Interstitial C at the Si core of the 90° Shockley partial in SiC (space group F-43m) (Burgers vector 1/6⟨112⟩, line along ⟨110⟩, glide plane (111), core structure: glide set, with the double-period reconstruction, one defect per 12.3 Å of line) was studied in HSE06 on r²SCAN geometries (remark: not checked against measurements), where its lowest-formation-energy charge state in the dislocation core, E<sub>F</sub> at midgap equals 1 e, its lowest-formation-energy charge state in the bulk crystal, E<sub>F</sub> at midgap equals 1 e, its ε(+2/+1) − E<sub>VBM</sub>,bulk at the core equals 0.89 eV, its ε(+1/0) − E<sub>VBM</sub>,bulk at the core equals 1.46 eV, its ε(0/-1) − E<sub>VBM</sub>,bulk at the core equals 1.97 eV and its ε(+2/+1) − E<sub>VBM</sub> in the bulk equals 1.03 eV.

gaseous AlCl(NHtBu) (name: (tert-butylamido)chloroaluminium) was studied in G0W0@ωB97X-D3(BJ)//ωB97X-D3(BJ) (remark: not checked against measurements), where its BE of occupied level 1 (levels counted from the highest, degeneracies grouped) equals 8.3 eV, its BE of occupied level 2 (levels counted from the highest, degeneracies grouped) equals 9.2 eV, its BE of occupied level 3 (levels counted from the highest, degeneracies grouped) equals 11.7 eV, its BE of occupied level 4 (levels counted from the highest, degeneracies grouped) equals 11.8 eV, its BE of occupied level 5 (levels counted from the highest, degeneracies grouped) equals 11.8 eV and its BE of occupied level 6 (levels counted from the highest, degeneracies grouped) equals 12.4 eV.

Ti(NMe2)4 adsorbed on fluorinated bixbyite In2O3(111), with 3.4 bridging F per nm² (molecularly adsorbed at 0.56 per nm²) was studied in r²SCAN+rVV10 (remark: a bond of the surface opens), where its shortest bond length between an N atom of the adsorbate and an In atom of the surface equals 2.29 Å, its shortest bond length between an Ti atom of the adsorbate and an F atom of the surface equals 1.98 Å, its largest-magnitude change in Ti-N bond length on adsorption (signed) equals 0.239 Å, its largest-magnitude change in C-N bond length on adsorption (signed) equals 0.043 Å and its largest-magnitude change in C-H bond length on adsorption (signed) equals -0.011 Å.

the reaction Ru(dmpd)2* → Ru(dmpd)* + dmpd* on Ru(0001) precovered with 3.8 NH per nm² (1.59 nm² cell, dmpd: 2,4-dimethylpentadienyl) was studied in harmonic transition-state theory on rev-vdW-DF2 (remark: this method missed its lab check on clean surfaces' barriers; the path may rise further; any barrier to entering the layer is left out; only an estimate, as no saddle converged; may be too fast, as any rise to the separated fragments isn't counted), where its log10 of the reactive sticking coefficient at 300 °C, neglecting site blocking by the layer equals -1.8.

Y-doped layered hexagonal AlN (33.3% of cation sites, layers held flat) (epitaxial constraint: wurtzite-phase (0001), biaxial strain +2%, single quasirandom configuration, Al<sub>32</sub>Y<sub>16</sub>N<sub>48</sub>) was studied in HSE06 on r²SCAN+rVV10 geometries (remark: not checked against measurements), where its film energy relative to the wurtzite-type film equals 230.1 meV per formula unit.

Ga on Mo's site in MoC (space group P-6m2) was studied in r²SCAN, where its QTAIM atomic charge q(Ga) equals 1.05 e, its μ(Ga) equals 0 μ_B, its defect relaxation volume equals 0.8 Å³, its shortest gallium-carbon distance equals 2.30 Å and its shortest gallium-molybdenum distance equals 2.77 Å.

The reaction GeH3SiH3(g) → GeH2SiH3* + H* (dissociative adsorption) at neighbouring atoms of two dimers in one row (bare Ge and bare Ge) on clean germanium (001) surface with a 2×1 reconstruction (cell cross-section 2.56 nm² parallel to the surface) was studied in r²SCAN+rVV10 (remark: this method missed its lab check on barriers), where its transition-state energy relative to the adsorbed state equals 0.52 eV, its E<sub>TS</sub> relative to separated reactants equals -0.09 eV, its reverse reaction barrier equals 1.54 eV and its energetic span δE, max(E<sub>j</sub> − E<sub>i</sub>) with state j after state i equals 0.52 eV.

Within rev-vdW-DF2, CH3O adsorbed on Ir(111) precovered with 1.9 hfac per nm² (1.61 nm² cell, hfac: hexafluoroacetylacetonate) is found to have a net Bader charge of the adsorbate of -0.34 e, a Δφ on adsorption of -0.26 eV and a top harmonic vibrational frequency of the adsorbed species of 3047 cm⁻¹.

Within PBEsol ΔSCF on r²SCAN+rVV10 geometries, a C atom (bonded to H and 2 C; one of 5 alike) of intact adsorbed aniline on hydroxyl-covered wurtzite-type ZnO(0001) bearing 5.6 bridge-bonded OH groups per square nanometer (adsorbed at a surface density of 0.92 × 10¹⁴ per cm²) (remark: not checked against measurements; the slab has an unscreened polarization field; a bond of the surface opens) is found to have a core-level C 1s binding-energy shift relative to C bonded to H and 2 C in gaseous aniline, a mean over 5 such atoms of -1.58 eV.

gaseous SnH3(NCO) (name: trihydrido(isocyanato)tin) was studied in binary-encounter-Bethe (BEB) theory on G0W0 levels//ωB97X-D3(BJ) (remark: this method missed its lab check), where its maximum total ionisation cross section by electron impact equals 9.54 Å².

substitutional Zn on an Al site near the amorphous Al<sub>2</sub>O<sub>3</sub>/amorphous In<sub>3</sub>GaZn<sub>2</sub>O<sub>8</sub> interface (layer: amorphous Al<sub>2</sub>O<sub>3</sub>, distance from interface 1: 0.3 Å, bonded atoms: 4 O) was studied in TASK (remark: one site in one model; the glass itself may hold the carrier; the same calculation in HSE06 missed its lab check), where its thermodynamic transition level ε(0/-1) relative to the valence band maximum of amorphous In<sub>3</sub>GaZn<sub>2</sub>O<sub>8</sub> equals 0.07 eV.

lanthanum-doped R3m InGaZnO<sub>4</sub> with a dopant concentration of 1.4×10²¹ cm⁻³ (11.1% of the zinc sites) (Ga and Zn on separate crystal planes, periodically arranged neutral dopants, cell fixed to the undoped r2SCAN one, spin-orbit interaction omitted) was studied in HSE06 on r²SCAN geometries (remark: this method missed its lab check), where its absorption-edge blueshift of the pristine host in the rigid-band approximation (RBA) at equivalent electron doping equals 1.341 eV, its rigid-band electron optical effective mass of the undoped host at equal carrier density equals 0.455 m0 and its bare plasma energy for the same number of electrons in the rigid bands of the undoped host equals 2.03 eV.

Within rev-vdW-DF2//r²SCAN+rVV10, the reaction Bi (second layer) + Si (top layer) → Bi (top layer) + Si (second layer) (direct exchange between the top two layers; the two bonded atoms swap places directly, with no adatom or vacancy to help) on clean Si(001)-(2×1) under +3.0% biaxial strain (cell cross-section 2.51 nm² parallel to the surface) (remark: not checked against measurements; a bare dimer is flat rather than buckled in some state; its electronic state is in doubt; on this stretched face a flat dimer may be lower) is found to have an E<sub>a</sub> (relative to an intermediate) of 0.59 eV and a reverse reaction barrier of 1.62 eV.

anatase TiO<sub>2</sub>:Gd,Ta (1 Gd and 1 Ta at Ti sites, 16-formula-unit cell) (energetically preferred among sampled configurations, mechanically free, P1 structure) was studied in r²SCAN+rVV10 (remark: not checked against measurements; 4f levels left out), where its fractional contribution of oxygen to the valence band edge equals 0.96 and its Ti contribution to the conduction band minimum equals 0.95.

Within HSE, V_O with added F near the a-ZrO<sub>2</sub>/a-SiO<sub>2</sub> interface (depth in a-ZrO<sub>2</sub> = 0.3 Å, relative to interface 1) (remark: one site in one model; a lower structure may be missing; not checked against measurements) is found to have an E<sub>B</sub>, positive when bound, relative to interstitial F 4.9 Å deep in amorphous SiO<sub>2</sub>, E<sub>F</sub> = E<sub>VBM</sub> of amorphous ZrO<sub>2</sub> of 3.42 eV and an E<sub>b</sub> (positive if bound) vs. interstitial F 4.9 Å into amorphous SiO<sub>2</sub>, E<sub>F</sub> at mid-gap of amorphous ZrO<sub>2</sub> of 3.42 eV.

Interstitial Pt (Pt<sub>i</sub>) in α-GaN (charge +1, spin 1/2, about C1 symmetry, nucleus: Ga with 4 N at 1.89 to 2.10 Å and 1 Pt at 2.45 Å, 2.45 Å from the atom with the most spin) was studied in HSE, where its atomic spin population (Voronoi partitioning) equals 0.000 electrons, its atomic s spin population ρ<sub>s</sub> (PAW sphere) equals -0.005 electrons, its PAW-sphere p spin population of the atom equals -0.011 electrons and its N<sub>d</sub>↑ − N<sub>d</sub>↓ in the atom's PAW sphere equals 0.012 electrons.

F on O's site next to Li on Ga's site in β-Ga2O3 (space group C2/m) (charge +2, spin 3/2, on the Ga site with 4 O at a mean 1.84 Å and the O site with 4 Ga at a mean 2.01 Å, about Cs symmetry, nucleus: Ga with 6 O at 1.93 to 2.06 Å, 2.02 Å from the atom with the most spin, mean of 2 alike) was studied in HSE (remark: the ground state is unsure), where its ⁶⁹Ga quadrupolar coupling constant C<sub>Q</sub> equals 12.9 MHz, its nuclear quadrupole coupling asymmetry η equals 0.75, its atomic spin population (Voronoi partitioning) equals -0.007 electrons, its atomic s spin population ρ<sub>s</sub> (PAW sphere) equals -0.004 electrons and its PAW-sphere p spin population of the atom equals -0.007 electrons.

An O atom (neighbours Zn at 1.98 Å (which has 5 O), In at 2.07 Å (5 O), In at 2.20 Å (6 O); 2.72 Å from the defect) at interstitial H (charge -1; as H on metal; nearest metals Zn at 1.7 Å, Zn at 1.7 Å, Zn at 2.1 Å, In at 3.4 Å and Zn at 3.5 Å) in amorphous In-Zn oxide (In:Zn = 1:1) was studied in r²SCAN (remark: not checked against measurements; a learned potential made the glass; usually not the lowest form at this charge; includes a lasting rearrangement of the glass; without the cell's charged background, about 0.2 eV higher per unit of positive charge; with the core hole its sign may differ), where its ΔE<sub>B</sub>(O 1s, initial state) with respect to the pristine-film O average equals -0.88 eV and its defect-induced initial-state shift in the O 1s binding energy of the same atom equals -1.15 eV.

the aqueous cleavage of the Si-N bond of Si(SiH3)2(NH2)-NHSiH3 (a cluster model of silicon-rich nitride) by water (helped by H3PO4) (3 further explicit waters, etchant at 1 mol/L, associative path) was studied in PBE0-D3(BJ)/SMD//B3LYP-D4 (remark: this method missed its lab check; in ωB97M-V/SMD it lies below a neighboring minimum, so is no barrier from that side), where its Gibbs free energy change at 25 °C from the separated reactants to transition state 4 (H-transfer step) equals -5.9 kJ mol⁻¹.

An O atom (bonded to 2 In, 1 Ga and 1 Zn; to 2 In and 2 Ga without the defect; 2.80 Å from the defect) at an O vacancy with one H 2.3 Å away (charge -1; as H on metal; the missing O was bonded to 1 In and 2 Ga; the metals nearest to the vacant site are Ga at 1.5 Å, Zn at 1.6 Å, Zn at 2.3 Å, Ga at 2.5 Å and Ga at 3.0 Å) in non-crystalline InGaZnO<sub>4</sub> was studied in LAK on r²SCAN geometries (remark: such values missed their lab check; a learned potential made the glass; metals trap two of the electrons, and in HSE06 such forms are almost never as stable as charge +1), where its C_Q (e²qQ/h) of ¹⁷O equals 3.63 MHz.

Within PBEsol on rescaled r²SCAN geometries, B at a vacancy trap on the Hf sublattice of cubic HfC (space group Fm-3m, #225) (B in 4-fold C coordination, displaced host C, vacancy-formation cost included, B referenced to its α-rhombohedral phase, removed Hf to elemental Hf) (remark: not checked against measurements) is found to have a dissolution energy neglecting zero-point vibrations of 6.57 eV.

An O atom (bonded to 3 Hf at 2.12 to 2.29 Å; 0.0 Å from the defect's centre; 2.0 Å into the amorphous HfO2 from the interface) at an O dangling bond (backed by three Hf) (charge 0; spin moment 1 μB; 2.0 Å into the amorphous HfO2 from the interface) in a stack of amorphous HfO<sub>2</sub>/monolayer MoS<sub>2</sub> stack was studied in HSE06 ΔSCF on HSE06+D3(BJ) geometries (remark: atoms' shifts narrowly missed their lab check; one small model of the interface; the mean of any spin-split line; the carrier is trapped on other atoms nearby), where its O 1s BE shift (reference: mean peak position inside the amorphous HfO<sub>2</sub>, defect absent) equals -0.42 eV.

Within r²SCAN ΔSCF on r²SCAN+rVV10 geometries, a C atom (bonded to 3 H and C; one of 3 alike) of intact adsorbed (2,4-dimethylpentadienyl)(ethylcyclopentadienyl)ruthenium on Mo(110) (clean surface) (adsorbed at a surface density of 0.89 × 10¹⁴ per cm²) (remark: not checked against measurements; partly dissociated, with a bond stretched by over 18%) is found to have an initial-state part of the C 1s shift (relative to C bonded to 3 H and C in gaseous Ru(EtCp)(dmpd), C-C 1.50 Å, after adding the adsorbate-free surface's work function) of 1.39 eV.

Within ωB97M-V/SMD//B3LYP-D4, Si–C bond cleavage in the SiC or SiCO cluster model Si(OH)<sub>3</sub>-CH<sub>2</sub>Si(OH)<sub>3</sub> by HF in aqueous solution (3 added explicit waters, c(etchant) = 1 mol/L, along the associative path) (remark: this method missed its lab check) is found to have a ΔE‡_elec(gas) contribution to ΔG‡ (25 °C) of 68.7 kJ mol⁻¹, an implicit solvation term in ΔG‡ (25 °C) of 12.1 kJ mol⁻¹, a zero-point correction to the Gibbs free energy barrier at 25 °C of 9.2 kJ mol⁻¹, a thermal enthalpy term in the activation free energy at 25 °C of -3.9 kJ mol⁻¹ and a contribution of the entropy of activation to ΔG‡ at 25 °C (−TΔS‡) of 61.6 kJ mol⁻¹.